With MACE-MPA-0 (machine-learned potential), we obtain for MoRu2Ni (P4/mmm) an elastic constant C44 of 152.5 GPa, a Poisson's ratio (Hill average) of 0.307, a longitudinal speed of sound in a polycrystal of 6.465 km/s, a transverse speed of sound in a polycrystal of 3.414 km/s and an elastic Debye temperature of 477.3 K.
Calculations on BaBiBrCd (No. 166) with PBEsol yield an elastic constant C44 of 8.96 GPa, a Poisson's ratio (Hill average) of 0.346, a longitudinal speed of sound in a polycrystal of 2.661 km/s, a transverse speed of sound in a polycrystal of 1.291 km/s and an elastic Debye temperature of 132.6 K.
Calculations on HfLaRh2 (No. 123) with PET-OMat-S (machine-learned potential) yield an elastic constant C44 of 16.84 GPa, a Poisson's ratio (Hill average) of 0.384, a longitudinal speed of sound in a polycrystal of 3.813 km/s, a transverse speed of sound in a polycrystal of 1.653 km/s and an elastic Debye temperature of 204.5 K.
Calculations on Fe2Co3Si (P-3m1) with SevenNet-l3i5 (machine-learned potential) yield an elastic constant C44 of 74.60 GPa, a Poisson's ratio (Hill average) of 0.374, a longitudinal speed of sound in a polycrystal of 6.761 km/s, a transverse speed of sound in a polycrystal of 3.038 km/s and an elastic Debye temperature of 458.0 K.
Calculations on ZrNiAgAl (P-3m1) with PET-OMat-S (machine-learned potential) yield an elastic constant C44 of 50.41 GPa, a Poisson's ratio (Hill average) of 0.322, a longitudinal speed of sound in a polycrystal of 5.153 km/s, a transverse speed of sound in a polycrystal of 2.643 km/s and an elastic Debye temperature of 344.3 K.
With SevenNet-0 (machine-learned potential), we obtain for CaNi2O7Sn2 (No. 139) (remark: not the ground state) an elastic constant C44 of 33.44 GPa, a Poisson's ratio (Hill average) of 0.352, a longitudinal speed of sound in a polycrystal of 6.167 km/s, a transverse speed of sound in a polycrystal of 2.948 km/s and an elastic Debye temperature of 428.2 K.
With PBEsol, we obtain for F6LiOs (No. 149) an elastic constant C44 of 14.15 GPa, a Poisson's ratio (Hill average) of 0.256, a longitudinal speed of sound in a polycrystal of 3.039 km/s, a transverse speed of sound in a polycrystal of 1.740 km/s and an elastic Debye temperature of 249.1 K.
Calculations on ordered Hg0.125Zn0.875Te (No. 156) with Stillinger-Weber (force field) yield an elastic constant C44 of 17.01 GPa, a Poisson's ratio (Hill average) of 0.331, a longitudinal speed of sound in a polycrystal of 3.543 km/s, a transverse speed of sound in a polycrystal of 1.782 km/s and an elastic Debye temperature of 193.7 K.
With MACE-MPA-0 (machine-learned potential), we obtain for Fe2MnRh (No. 139) an elastic constant C44 of 106.0 GPa, a Poisson's ratio (Hill average) of 0.258, a longitudinal speed of sound in a polycrystal of 5.218 km/s, a transverse speed of sound in a polycrystal of 2.981 km/s and an elastic Debye temperature of 424.2 K.
With PET-MAD-S 1.6 (machine-learned potential), we obtain for AsBGaSb (No. 156) an elastic constant C44 of 42.72 GPa, a Poisson's ratio (Hill average) of 0.242, a Vickers hardness (empirical estimate) of 7.083 GPa, a longitudinal speed of sound in a polycrystal of 4.963 km/s, a transverse speed of sound in a polycrystal of 2.894 km/s and an elastic Debye temperature of 348.9 K.
With PET-OMAD-S (machine-learned potential), we obtain for Ca3Si5 (No. 189) an elastic constant C44 of 43.24 GPa, a Poisson's ratio (Hill average) of 0.167, a longitudinal speed of sound in a polycrystal of 6.555 km/s, a transverse speed of sound in a polycrystal of 4.143 km/s and an elastic Debye temperature of 489.7 K.
With PBEsol, we obtain for LaO2Sc (No. 166) an elastic constant C44 of 42.94 GPa, a Poisson's ratio (Hill average) of 0.319, a longitudinal speed of sound in a polycrystal of 5.968 km/s, a transverse speed of sound in a polycrystal of 3.080 km/s and an elastic Debye temperature of 382.6 K.